Calculated properties

transition-state theory on rev-vdW-DF2//r2SCAN+rVV10 gives bis(acetylacetonato)dicarbonylruthenium adsorbed on a full inhibitor layer of bis(dimethylamino)dimethylsilane (bound by SiMe2(NMe2)2 + H* → SiC4H12N* + C2H7N; 0.7 per nm²) on SiOCH, modeled as methylated amorphous SiO2 with 2.8 Si-CH3 and 1.4 OH per nm² (at a gas pressure of 10 Pa, in a 1.45 nm² simulation cell) (remark: not checked against measurements; one patch of a glass that a learned potential made; the slab may have a lower form; with estimated vibrations) a log10 of the equilibrium fractional coverage by the intact molecule, ignoring reactions (250 °C) of -8.8.